{"compound": "alpha-alumina", "system": "C on the O site, charge +1, spin 1/2, about C1 symmetry, nucleus: Al with 5 O at 1.81 to 2.06 Å, 2.41 Å from the atom with the most spin", "method": "DD-PBE0 on HSE06 geometries", "remark": "this charge is never the stable one; the isotropic part lacks core polarization", "a_iso(²⁷Al) [MHz]": 9.10, "axial hyperfine coupling constant b of ²⁷Al with A∥ = a + 2b [MHz]": 5.19}